formula; space group; case; functional; remark; result
Mo(110) (clean); -; band of the umbrella of CH3 bonded to Si (one mode per cell) at the reacting site before the step F* + SiMe3* → SiMe3F (earlier: SiMe3F dissociates at its bond to F), slab model with a cell area of 1.1 nm²; rev-vdW-DF2; such values missed their lab check in r2SCAN+rVV10; wave number (harmonic) 1209 cm-1
ZrSSe (S-Zr-Se from the bottom) on HfSe2 at an upper-layer sliding of 5/6 of the long cell diagonal from AbC CaB stacking; -; heterostructure strained to a common lattice, labels start at the bottom plane, capital letters mark anions, AbC AbC stacking sits at 1/3; r²SCAN+rVV10; not checked against measurements; "interlayer sliding energy measured from the AbC AbC registry 53.81 meV per unit cell; spacing of the atomic planes bounding the van der Waals gap 3.435 Å; potential step ΔV (upper minus lower vacuum) -102.6 mV"
thermal ALD cycle Ru(chd)(CO)3 / purge / N2H4 / purge for Ru on Ru(10-11); -; doses: 10 Pa for 2 s then 100 Pa for 10 s, with 5 s purges, chd: 1,3-cyclohexadiene; a mean-field microkinetic model on RPBE//rev-vdW-DF2 (worse than guessing on published processes); "this model missed its lab check; the precursor already loosens a ligand as it lands; the model has no sink for the precursor's carbon, so any that stays limits growth; unlimited, CVD-like growth from an endless supply of gas"; net Ru GPC at 100 °C 17 atoms/nm²
single bismuth adatom at an A-type step, with its square microfacet, on Pd(111); -; -; r²SCAN+rVV10; the slab's magnetism may be an artefact; energy at the lower step edge relative to the terrace -0.889 eV
Ge(100)-(2×1), with one H on each dimer atom; -; "C atom (in C2H6Ga; bonded to 3 H and Ga; one of 2 alike) of reacted GaMe3 (split into C2H6Ga (on Ge) and CH3 (on Ge)), coverage 0.78 per nm²"; HSE06 ΔSCF on r²SCAN+rVV10 geometries; "not checked against measurements; other products may be lower"; shift in carbon 1s binding energy from that of carbon bonded to 3 H and Ga in trimethylgallium vapour -0.99 eV
HfSiO4; I41/amd; Ce on Hf's site; r²SCAN; this charge state isn't settled; "Ce–O nearest-neighbour bond length for charge +1 2.20 Å; distance of the Ce atom from the lattice site, charge +1 0.04 Å"
zinc blende cadmium(II) telluride; F-43m, #216; germanium substituting for cadmium, most favourable atomic arrangement for each defect charge; r²SCAN; not checked against measurements; "charge-state +1 relaxation volume, Fermi level pinned to the valence band edge 3.6 Å³; relaxation volume for q = +1, EF at the CBM 16.4 Å³; gradient of formation energy against tensile biaxial strain, (001) plane, charge +1, p-type limit (EF at VBM) -6 meV/%; strain derivative of the defect formation energy under uniaxial tension along [110], charge state +1, Fermi level at the VBM -3 meV/%"
copper; Fm-3m, #225; (100) cleavage through a layer of substitutional Se on Cu sites, 3.92 Se atoms/nm² (1 per 4 primitive surface cells), charge-neutral supercell, cleaved between atomic layers 1.79 Å apart; PBEsol on rescaled r²SCAN geometries; the same calculation in r2SCAN missed its lab check; "E_seg per Se atom (bulk → relaxed cleavage surface, negative values weaken cohesion) -1.65 eV; relative change in relaxed work of separation with respect to the pure crystal -28.6 %"
amorphous ternary oxide containing gallium and zinc in a mole ratio of 1 to 2; -; "O atom (bonded to 1 Ga and 3 Zn; 2.86 Å from the defect) at an O vacancy holding one H (charge +1; as H on metal; the missing O was bonded to 1 Ga and 3 Zn; nearest metals Ga at 1.8 Å, Zn at 2.0 Å, Zn at 2.3 Å, Zn at 3.1 Å and Ga at 3.4 Å)"; LAK on r²SCAN geometries; "such values missed their lab check; a learned potential made the glass; includes a lasting rearrangement of the glass; the sign means little, as η is near 1"; ¹⁷O NMR quadrupolar coupling parameter C_Q 2.19 MHz
ClF3 adsorbed on bare Ta(110); -; coverage 0.81 per nm², reacted: split into Cl (on Ta) and 3 × F (on Ta), 3 Cl-F bonds opened; vdW-DF2; -; closest bonding distance of adsorbate Cl to surface Ta 2.65 Å
β-Si3N4(0001) slab with 6.0 Si–H groups and 6.0 NH groups per nm²; -; one impact of a neutral 25 eV Ar atom, normal incidence, impact parameters 0.10 Å to H (0.6 Å above the surface) and 0.53 Å to N (0.2 Å below), slab at 0 K, depth measured from the topmost host atom, positive inward; r²SCAN molecular dynamics; one trajectory, not a mean; "rise in potential energy 42.2 fs into the simulation 15.22 eV; rise in potential energy 63.5 fs into the simulation 15.75 eV; rise in potential energy 101.6 fs into the simulation 11.18 eV; rise in potential energy 130.4 fs into the simulation 7.71 eV; rise in potential energy 143.7 fs into the simulation 6.96 eV; rise in potential energy 170.3 fs into the simulation 6.77 eV"
amorphous SiO2 on amorphous InGaZnO4; -; "O atom (bonded to 1 H at 0.97 Å, 1 Ga at 1.89 Å and 1 In at 2.22 Å; bonded to the added H; 6.3 Å into the amorphous InGaZnO4 from the interface) at C on O's site with added H (charge +7; 4.5 Å into the amorphous InGaZnO4 from the interface) in a stack"; r²SCAN ΔSCF on HSE06 geometries; "atoms' shifts narrowly missed their lab check; one small model of the interface; includes a wider rearrangement of the stack; an unsure alignment; atoms move off their sites"; O 1s BE shift (reference: mean peak position inside the amorphous InGaZnO4, defect absent) 1.99 eV